Calculated properties

Task: estimate the rev-vdW-DF2 result for the reaction CH3C(CH2)CHC(CH3)CH2O* → dmpd* + O* on Ru(0001) (dmpd: 2,4-dimethylpentadienyl) (remark: not checked against measurements).
Answer: reaction energy at infinite separation of the adsorbed species -1.14 eV

Q: What does RPBE//rev-vdW-DF2 give for the reaction MoCl5* → MoCl4* + Cl* on Mo(110) precovered with 5.3 Cl per nm² (1.12 nm² cell) (remark: this method puts whole depositions too far uphill; the layer rearranges into a higher form than its reference, and a lower one may exist; it may split as it lands)?
A: The reaction energy at infinite separation of the adsorbed species is -0.95 eV.